Calculated properties

CdI2-type ZrTe₂, Y substitutional on Zr (YZr), site fraction 1/9 by OFR2 (remark: doubtful: it includes the strain energy of another functional's geometry) => ΔE_sub -0.62 eV
rhombohedral Ti₃Ni₄ [R3̄], Y substitutional on Ti (YTi), site fraction 1/12 by DFT-r2SCAN => ΔE_sub 0.75 eV
SrFe2OSe2 [Pmmn], Na substituting for Sr, 1 in 4 by DFT-r2SCAN (remark: not the ground state) => ΔE_sub 2.45 eV
trigonal WTi₅C₄Si₂ [P3m1], Ge substitutional on Si (GeSi) (next to 6 Ti), site fraction 1/8 by DFT-HSE06 => ΔE_sub -0.06 eV